DFT results

Within vdW-DF2, TiSiC2 in P-4m2 is found to have a lowest zone-centre optic mode frequency (negative when imaginary) of 273.2 cm^-1.
IrPdPt2Si4 in Pm, No. 6 (-2.4% [001] uniaxial strain) was studied in PET-OMAD-S (machine-learned potential), where its volume equals 14.5 A^3/atom.
Ge4SSeTe2 in C2/m, No. 12 was studied in r2SCAN, where its formation energy per atom equals -0.05 eV atom⁻¹.
AlCoCu in P3m1, No. 156 was studied in PBEsol, where its volume equals 12.3 A^3/atom.
AsLa4PTe2 in Pmm2, No. 25 (under biaxial strain of -1% in the (001) plane) was studied in optB86b-vdW, where its DOS within ~0.2 eV of EF equals 0.380 states/eV per atom.
Within PBEsol, TiWRuCo3 in R3m is found to have a DOS within ~0.2 eV of EF of 1.553 states/eV per atom and a degree of spin polarisation around EF of -0.30 %.
Within PBEsol, AlCsSe2 in Immm, No. 71 (at p = 8 GPa) is found to have a volume of 25.2 A^3/atom.
CaGe2PdPt in I-4m2, No. 119 (at the lattice parameters of CaCoPdGe2) was studied in PET-OMat-S (machine-learned potential), where its second-order elastic constant C44 equals 37.17 GPa, its Poisson's ratio (Hill) equals 0.425, its longitudinal sound velocity vl (polycrystalline) equals 4.074 km/s, its shear sound speed (polycrystalline) equals 1.472 km/s and its elastic-constant Debye temperature TD equals 190.2 K.
HfNb2P in Cmcm, No. 63 (at p = 5 GPa) was studied in r2SCAN, where its DOS within ~0.2 eV of EF equals 0.402 states/eV per atom.
Ru4Ti3Zr in C2/m, No. 12 was studied in HSEsol, where its calculated band gap Eg equals 0.00 eV.
NiY2Zn in P21/m, No. 11 was studied in MACE-MPA-0 (machine-learned potential), where its volume equals 21.7 A^3/atom.
Co3Ir3Mo2 in P-6m2, No. 187 was studied in PBEsol, where its DOS within ~0.2 eV of EF equals 0.756 states/eV per atom, its degree of spin polarisation around EF equals 8.82 % and its max. atomic spin moment ms equals 0.581 μ_B.